DFT-r2SCAN run on VSi2 (P6222), Br migration by the interstitial mechanism, at rest Br takes a site of Si and pushes that atom out (remark: not checked against measurements; the lowest interstitial has a host atom off its site, which may take a high barrier to reach; in the undisturbed crystal it would dissolve less, bind to vacancies much more strongly and perhaps move faster; the small cell strains the saddle, raising its energy; by separate channels that join only at a higher energy) finished: classical (001) in-plane migration barrier (no ZPE) = 1.73 eV, ZPE-corrected diffusion barrier in the (001) plane = 1.73 eV
r²SCAN ΔSCF on r²SCAN+rVV10 geometries run on bare, unpassivated (101) surface of the anatase polymorph of TiO2, C atom (bonded to 3 H and C) of intact adsorbed acetic acid, surface coverage 0.86 nm⁻² (remark: not checked against measurements) finished: C 1s binding energy shift relative to C bonded to 3 H and C in gas-phase AcOH = -0.42 eV, initial-state C 1s binding energy shift with respect to C bound to 3 H and another C in gaseous AcOH = 0.76 eV, final-state contribution to the C 1s core-level shift relative to C bonded to 3 H and C in gas-phase AcOH = -1.18 eV
r²SCAN ΔSCF on r²SCAN+rVV10 geometries run on clean Mo(110) surface, surface Mo atom (bonded to 10 Mo, and to O of the adsorbate; level with the adsorbate-free surface's top heavy atom; one of 2 alike) beside reacted SO2 (split into 2 × O (on Mo) and S (on Mo)), surface coverage 0.89 nm⁻² (remark: other products may be lower) finished: Mo 3d5/2 core-level binding energy relative to E_F (calibrated against one experimental peak) = 227.87 eV, Mo 3d5/2 binding energy shift relative to the substrate peak = -0.02 eV, initial-state term of ΔE_B(Mo 3d5/2) relative to the substrate line = 0.06 eV, Mo 3d5/2 final-state shift vs. the substrate line = -0.08 eV
optB86b-vdW on r²SCAN geometries run on RhSi (rhodium silicide) (Pnma, no. 62), gold-for-rhodium substitution (Au_Rh), chemical-potential range limited by precipitation of the pure elements or by vacancies forming spontaneously, without other compounds as competing phases (remark: not checked against measurements) finished: Au impurity formation energy in the Rh-rich limit, referenced to bulk Au = 1.63 eV, Au impurity formation energy in the Si-rich limit, referenced to bulk Au = 0.06 eV
HSE06 ΔSCF run on SiO2/Si0.75Ge0.25(110) stack with the Si0.75Ge0.25 coherently strained to silicon, Si atom (bonded to 3 O at 1.60 to 1.64 Å and 1 Si at 2.42 Å; 1.2 Å from the defect's centre; 1.8 Å into the amorphous SiO2 from the interface) at an O vacancy (charge 0; 0.6 Å into the amorphous SiO2 from the interface) in a stack (remark: atoms' shifts narrowly missed their lab check; one small model of the interface; the frozen core made Si's shifts 12% too large in test molecules; includes this model's interface dipole) finished: Si 2p core-level shift relative to the mean binding energy inside defect-free Si0.75Ge0.25 = 2.58 eV
DFT-r2SCAN run on OsAl (Pm-3m, no. 221), free-standing (110) nanofilm (thickness 1.06 nm), 5-atomic-layer-thick film finished: relaxed interlayer distance between layers 1 and 2 from the top = 2.123 angstrom, relaxed interlayer distance between layers 2 and 3 from the top = 2.106 angstrom, relaxed interlayer distance between layers 3 and 4 from the top = 2.106 angstrom
LAK on r²SCAN geometries run on amorphous phase of In-Ga-Zn-O with 3:1:1 cation stoichiometry, In atom (bonded to 5 O; 2.83 Å from the defect) at interstitial H (charge +1; as a hydroxyl; nearest metals In at 2.6 Å, In at 2.6 Å, In at 2.6 Å, Ga at 2.7 Å and In at 2.8 Å) (remark: such values missed their lab check, which had only other elements; a learned potential made the glass; includes a lasting rearrangement of the glass) finished: nuclear quadrupole interaction constant C_Q(¹¹⁵In) = -248 MHz
r²SCAN+rVV10 run on substrate-free Hf0.5Zr0.5O2 film 6 cation layers thick, cut parallel to the (001) plane of the antipolar Pbca crystal, indices in the a, b, c = 10.0, 5.2, 5.1 Å setting, Hf/Zr alternating plane by plane, after adsorption of 5 H2O per side per 53 Å² cell (remark: not checked against measurements; the bare film is only metastable; some molecules are loosely bound and turn easily; sensitive to the arrangement of H) finished: ionization energy shift with respect to the bare film (referenced to the bulk band edge, average of both faces) = -0.78 eV
PBEsol on HSE06 geometries run on 4H-SiC (P63mc), C on Si's site next to Ti on Si's site, 4H polytype, charge -1, spin 1/2, on the quasi-cubic site of Si and the quasi-cubic site of Si, about C1 symmetry, nucleus: Si with 4 C at 1.84 to 1.90 Å, 3.17 Å from the atom with the most spin finished: local spin population from Voronoi analysis = 0.009 electrons
r²SCAN ΔSCF on r²SCAN+rVV10 geometries run on bare monoclinic HfO2(-111), F atom (bonded to Cl) of intact adsorbed ClF3, coverage 0.76 per nm² (remark: not checked against measurements; at best metastable, as a reacted form is lower; less sure, as electrons probably drifted into a level that the hole pulls down) finished: ΔBE(F 1s) vs. F bonded to Cl at 1.61 Å in ClF3(g) = -5.21 eV, final-state (screening) part of the F 1s shift (relative to F bonded to Cl in gaseous ClF3, 1.61 Å from its heavy neighbour) = -2.60 eV
r²SCAN+rVV10 run on otherwise H-covered Al0.5Ga0.5N(0001), reaction NH2* + H* → NH3(g) (recombinative desorption) at two neighbouring top atoms (Ga-NH2 and Ga-H), H on three top atoms in four, 1.02 nm² cell (remark: not checked against measurements; one random arrangement of the alloy; the surface rearranged as it relaxed) finished: volatile by-product desorption energy = 1.83 eV
RPBE//rev-vdW-DF2 run on step ZrBr4* + AlH3* → AlH3Br* + ZrBr3* on ZrAl3(110) (D0_23 structure, Al-terminated) (remark: the barrier may be too low, as DFT didn't follow the whole path; a much lower path may exist) finished: activation barrier from reactants adsorbed at infinite separation = 1.48 eV
rev-vdW-DF2 run on nickel substituting for molybdenum next to one hydrogen adatom in free-standing monolayer 2H-MoS2 (remark: not checked against measurements) finished: pairing energy (neutral defects, positive = bound) = 2.18 eV
r²SCAN+rVV10 run on Ru(10-10) slab, initially bare, with N surface coverage of 17.4 atoms per square nanometre, reaction N(g) → N(surface), 0.92 nm² surface cell (remark: this method missed its lab check; a rebuilt layer, which a real surface needn't reach; r2SCAN+rVV10's magnetism here may be an artefact) finished: avg. reaction energy, zero to current coverage = -4.97 eV
r²SCAN+rVV10 run on OH-terminated α-cristobalite SiO2(101) with 4.9 single Si-OH groups per nm², band of the torsion of OH bonded to Si (one mode per cell) at the reacting site before the step Hf-O-H* + ZnEt2 → Hf-O-ZnEt* + C2H6 (earlier: HfCl4 binds at O-H and loses Cl as HCl, then H2O replaces the grafted group's Cl with OH, releasing HCl (three times)), cell area 1.6 nm² finished: contrib. of named motion to band = 76 %
DFT-r2SCAN run on interstitial H at the metastable form of the coincidence interface of C54 TiSi2(001) with N-terminated wurtzite AlN(000-1), interfacial area of 0.79 nm² per solute, 4:9 surface-cell matching, rotated 0.1°, strains of 2.5% and 1.9% applied to AlN, a the shortest and c the longest lattice axis (remark: not checked against measurements; an idealized interface, with no sites tried inside the AlN; the clean interface may be only metastable; the conductor would break within itself first; the fracture surfaces are metastable) finished: free-surface segregation energy (interstitial, bulk TiSi2 reference, solute on the TiSi2 fracture face, negative = binding) = -1.14 eV
DFT-r2SCAN run on non-crystalline In-Zn oxide of metal composition In:Zn = 5:1, O atom (bonded to 4 In; 2.74 Å from the defect) at interstitial H (charge -1; as H on metal; nearest metals In at 1.9 Å, In at 2.0 Å, Zn at 2.7 Å, In at 2.9 Å and In at 3.5 Å) (remark: not checked against measurements; a learned potential made the glass; usually not the lowest form at this charge; includes a lasting rearrangement of the glass; without the cell's charged background, about 0.2 eV higher per unit of positive charge; with the core hole its sign may differ) finished: ΔE_B(O 1s, initial state) with respect to the pristine-film O average = 0.48 eV, initial-state O 1s core-level shift (CLS) from the same atom's binding energy in the pristine structure = 0.30 eV
r²SCAN+rVV10 run on antimonselite (antimony selenide), tungsten-for-antimony substitution (W_Sb), 4c Wyckoff site, 5 Se neighbors, mean distance 2.84 Å (remark: the spin is unsure; a lower state may be missing) finished: number of unpaired spins in charge state +3 = 0.0, number of unpaired spins in charge state +2 = 1, number of unpaired spins in charge state +1 = 2, number of unpaired spins in charge state 0 = 3
r²SCAN on HSE06 geometries run on α-quartz GeO2 (P3121), Al on Ge's site next to Al on Ge's site, charge -1, spin 1/2, about C1 symmetry, nucleus: Al with 4 O at 1.72 to 1.83 Å, part of the defect, 1.83 Å from the atom with the most spin, mean of 2 alike (remark: the isotropic part lacks core polarization) finished: isotropic component of the aluminum-27 hyperfine interaction = -26.2 MHz, ²⁷Al anisotropic hyperfine constant b (A∥ = a + 2b) = 1.02 MHz
harmonic transition-state theory on rev-vdW-DF2 run on reaction Hf(CH3O)(MeCp)2(CH3)* → Hf(cyclo[C(CH2)CHCHCHCH])(CH3O)(MeCp)(CH3)* + H* on Si-terminated HfSi(210) (axes b < c < a) (remark: this method missed its lab check on barriers; an adsorbate's ring lies on the surface, and has nearly left its metal) finished: common logarithm of the rate constant of the back reaction in s⁻¹ per site, at 300 °C and unit coverages = 3.8
DFT-r2SCAN run on ZnO (zinc oxide) (P63mc, no. 186), wurtzite, uniaxial tension along [10-11], all other stress components relaxed finished: stored elastic energy at 15% elongation = 95.3 meV atom⁻¹, stored elastic energy at 17.5% elongation = 128.3 meV atom⁻¹, stored elastic energy at 18.8% elongation = 145.8 meV atom⁻¹, stored elastic energy at 20% elongation = 163.6 meV atom⁻¹, stored elastic energy at 20.6% elongation = 172.3 meV atom⁻¹
r²SCAN+rVV10 run on BF3 on GaN(0001) where each top Ga atom carries either NH2 (three in four) or NH3 (one in four), 0.95 intact molecules per nm² (remark: not checked against measurements; the slab has an unscreened polarization field) finished: ΔE_ads (negative means binding) = -1.22 eV
r²SCAN+rVV10 run on wurtzite-structure BeO with 33.3% of its cation sites occupied by Zn, stress-free, one Be32Zn16O48 SQS, most favourable unconstrained ferroelectric reversal path identified in a cell of 48 f.u. finished: V‡ per cation site = 16.87 Å3, axial ratio c/a at the transition state = 1.646, calculated electronic band gap (at the transition state) = 3.58 eV
rev-vdW-DF2 run on reaction TaCp(NH)* → TaCpN* + H* on N-terminated ε-TaN(10-11) (remark: this method missed its lab check; the barrier may be too low, as DFT didn't follow the whole path) finished: activation energy from the adsorbed reactant = 0.69 eV